Compound; Symmetry; System; Method; Work function [eV]; experiment
lanthanum rhodium germanide (LaRh₂Ge₂); I4/mmm; (001) surface plane, terminated by La over Ge; r2SCAN; 2.41; -
Hf-Ag compound Hf₂Ag; I4/mmm; (101) surface plane, terminated by Ag over Hf; r2SCAN; 3.99; -
Mn-Co-Ga compound MnCo₂Ga₃; P4/mmm; (001) surface plane, terminated by Ga over Co, Ga and Co; r2SCAN; 4.09; -
ordered Na₀.₅Li₁.₅Ge (101) surface; Pnma; terminated by Li over Ge; r2SCAN; 2.90; -
lanthanum tin oxide (La₆Sn₃O₂); I4/mmm; (103) surface plane, terminated by Sn over 2 La; r2SCAN; 3.08; -
Sc-Ni-Cu compound Sc₅NiCu₄; P4/mmm; (001) surface plane, terminated by Cu over Sc, Cu, Sc and Cu; r2SCAN; 4.21; -
LaCo6Si4; P-6m2; (10-10) surface, ending in 2 Co over Si, Si, 2 Co and Co; r2SCAN; 4.15; -
β-ditantalum nitride (0001) surface; -; terminated by 3 Ta over 2 N; r2SCAN; 4.87; -
cesium scandium chloride (CsScCl₃); P6₃/mmc; (10-10) surface plane, terminated by CsCl over 2 Cl; r²SCAN+rVV10; 1.31; -
Ce-Pd-In compound CePdIn₄; Cmcm; (001) surface plane, terminated by In over CePdIn; r2SCAN; 3.87; -
palladium selenide (Pd₂Se); C2/c; (310) surface plane, terminated by PdSe over Pd; r2SCAN; 5.15; -
ordered TiVGe₀.₅Si₀.₅ (101) surface; P4mm; terminated by V over Ge; r2SCAN; 3.90; -
La4ZnIn3; P4/mmm; (110) surface, ending in La4ZnIn3 over La4ZnIn3; r2SCAN; 2.91; -
Ca-Sc-Mg compound CaScMg₆; P-6m2; (10-10) surface plane, terminated by 2 Mg over CaMg; r2SCAN; 3.63; -
La-Zn-In-Al compound LaZn₂InAl; I-4m2; (001) surface plane, terminated by a half layer of Zn over La; r2SCAN; 3.70; -
HfAl4C4; P-3m1; (0001) surface, ending in Al over C, Al and C; r2SCAN; 4.01; -
orthorhombic platinum silicide (100) surface; Pnma; terminated by Si over 2 Pt; r2SCAN; 5.08; PtSi (Pnma): work function 5.4 eV (approximate mid-value of reported values)
La-Pd compound La₇Pd₃; P6₃mc; (10-11) surface plane, terminated by Pd over 2 La (out of 3 La) and 2 La; r2SCAN; 2.79; -
ordered In₀.₅Ga₀.₅O (01-12) surface; R-3m; terminated by O over InGa; r2SCAN; 5.02; -
yttrium iridium silicide (Y₂Ir₃Si₅); Ibam; (110) surface plane, terminated by Y over 2 Si; r2SCAN; 3.72; -
titanium niobium carbide (TiNb₅C₅); C2/m; (001) surface plane, terminated by a half layer of Nb over NbC; r2SCAN; 3.05; -
Mn5Ge; Cmmm; (001) surface, ending in Mn2Ge over 3 Mn; r2SCAN; 4.15; -
Y₈C₃O (0001) surface; R-3m; terminated by 4 Y over C₃O; r²SCAN+rVV10; 4.06; -
Sc3SnC; Pm-3m; (111) surface, ending in C over Sc3Sn; r2SCAN; 4.39; -
L12 Pt₃Sn (110) surface; -; terminated by PtSn over 2 Pt; r2SCAN; 4.49; -
NiB; Cmcm; (110) surface, ending in Ni over B; r2SCAN; 4.81; -
Fe-Co-Ga compound FeCo₃Ga₂; P-3m1; (10-11) surface plane, terminated by 0.5 Co (out of 3 Co) over a half layer of Ga, 2.5 Co (out of 3 Co) and Fe₂Ga; r2SCAN; 4.44; -
tantalum manganese silicide (TaMnSi); P-62m; (0001) surface plane, terminated by Ta₃Si over Mn₃Si₂; r2SCAN; 4.45; -
scandium nickel silicide (Sc₂Ni₃Si); P6₃/mmc; (0001) surface plane, terminated by a half layer of Sc over 3 Ni; r2SCAN; 3.15; -
Mn-V-Ga compound Mn₂VGa; Fm-3m; (111) surface plane, terminated by a half layer of Mn over V; r2SCAN; 3.91; -
Y3NiZn3Ge2; P-62m; (11-20) surface, ending in Zn over 2 Y; r2SCAN; 2.71; -
tungsten nickel boride (W₂NiB₂); Immm; (011) surface plane, terminated by Ni over WB; r2SCAN; 4.71; -